DFT results

otherwise H-covered 3C-SiC(001)-2×1, reaction Cl* → Cl(g) (desorption of a radical) at a surface Si atom, a neighbouring Si bears H, 1.52 nm² cell | rev-vdW-DF2//r2SCAN+rVV10 (remark: not checked against measurements) | desorption energy 4.45 eV
otherwise clean AlAs(001)-c(4×4)β, reaction H* → H(g) (desorption of a radical) at a surface As atom, a neighbouring As bears nothing, the dimer is the middle one of its block, 1.28 nm² cell | RPBE//r2SCAN+rVV10 (remark: not checked against measurements; includes a rearrangement of the surface; the surface rearranged as it relaxed) | desorption energy 1.55 eV
otherwise H-covered InN(0001)-(2×2) N-adatom surface, reaction Cl* → Cl(g) (desorption of a radical) at a surface In atom, 1.30 nm² cell | r2SCAN+rVV10 (remark: not checked against measurements) | desorption energy 4.05 eV
otherwise H-covered 2×1 surface of diamond(001), reaction Cl* → Cl(g) (desorption of a radical) at a surface C atom, a neighbouring C bears H, 1.01 nm² cell | RPBE//r2SCAN+rVV10 (remark: not checked against measurements) | desorption energy 3.40 eV